Simulation summary

G0W0@ωB97X-D3(BJ)//ωB97X-D3(BJ) run on gaseous GaMe2Et, name: ethyldimethylgallium (remark: not checked against measurements) finished: ionization energy of occupied level 8, counted from the highest, degenerate levels grouped = 15.0 eV, ionization energy of occupied level 9, counted from the highest, degenerate levels grouped = 19.9 eV, ionization energy of occupied level 10, counted from the highest, degenerate levels grouped = 21.7 eV, ionization energy of occupied level 11, counted from the highest, degenerate levels grouped = 23.7 eV, ionization energy of occupied level 12, counted from the highest, degenerate levels grouped = 25.3 eV, ionization energy of occupied level 13, counted from the highest, degenerate levels grouped = 25.4 eV
G0W0@ωB97X-D3(BJ)//ωB97X-D3(BJ) run on gaseous In(NH2)(NHtBu)2, name: amidobis(tert-butylamido)indium (remark: not checked against measurements) finished: ionization energy of occupied level 8, counted from the highest, degenerate levels grouped = 13.0 eV, ionization energy of occupied level 9, counted from the highest, degenerate levels grouped = 13.0 eV, ionization energy of occupied level 10, counted from the highest, degenerate levels grouped = 13.4 eV, ionization energy of occupied level 11, counted from the highest, degenerate levels grouped = 13.8 eV, ionization energy of occupied level 12, counted from the highest, degenerate levels grouped = 14.3 eV, ionization energy of occupied level 13, counted from the highest, degenerate levels grouped = 15.1 eV
G0W0@ωB97X-D3(BJ)//ωB97X-D3(BJ) run on gaseous SbHF2, name: difluorohydridoantimony (remark: not checked against measurements) finished: ionization energy of occupied level 8, counted from the highest, degenerate levels grouped = 19.7 eV, ionization energy of occupied level 9, counted from the highest, degenerate levels grouped = 36.0 eV
G0W0@ωB97X-D3(BJ)//ωB97X-D3(BJ) run on gaseous SnH3(OMe), name: trihydrido(methoxo)tin (remark: not checked against measurements) finished: ionization energy of occupied level 8, counted from the highest, degenerate levels grouped = 30.1 eV
G0W0@ωB97X-D3(BJ)//ωB97X-D3(BJ) run on gaseous AlCl(NMe2)2, name: chlorobis(dimethylamido)aluminium (remark: not checked against measurements) finished: ionization energy of occupied level 8, counted from the highest, degenerate levels grouped = 13.8 eV, ionization energy of occupied level 9, counted from the highest, degenerate levels grouped = 13.9 eV, ionization energy of occupied level 10, counted from the highest, degenerate levels grouped = 15.2 eV, ionization energy of occupied level 11, counted from the highest, degenerate levels grouped = 15.5 eV, ionization energy of occupied level 12, counted from the highest, degenerate levels grouped = 15.9 eV, ionization energy of occupied level 13, counted from the highest, degenerate levels grouped = 16.6 eV